Simulation summary

cubic GaAs, at 4 GPa by GW (G0W0@PBE) -> calculated E_gap 1.09 eV [experiment: GaAs (F-43m) at ambient pressure: band gap 1.4 eV (300 K)]
PbCaZr2O6 in Cmmm, orthorhombic by MACE-MPA-0 (machine-learned potential) -> cell volume per atom 14.2 Å³/atom
TiTaAlC in P-6m2, hexagonal by r2SCAN meta-GGA -> cell volume per atom 14.1 Å³/atom
SnGe3Te4 in Cm, monoclinic, -1.5% biaxial strain in the (001) plane by GGA-PBEsol (remark: doubtful: this method may have relaxed the cell to another structure than the given one) -> energy difference ΔE with respect to the unstrained lattice 1.282 meV/atom, mean in-plane stress σ∥ (positive = tensile) -0.544 GPa
Ta4VN5 in P-6m2, hexagonal, +0.8% biaxial strain in the (0001) plane by MACE-MPA-0 (machine-learned potential) -> energy difference ΔE with respect to the unstrained lattice 2.984 meV/atom, mean in-plane stress σ∥ (positive = tensile) 5.669 GPa
SnPtS2Se2, 2D form, +1.6% biaxial strain in its plane by optB88-vdW -> electron affinity χ 5.03 eV
AgCrSeTe in R3m by MACE-MPA-0 (machine-learned potential) -> cell volume per atom 28.8 Å³/atom
GaAl3O6 in R-3, R-3 order with 12% unlike pairs by GGA-PBEsol -> E_f -2.81 eV per atom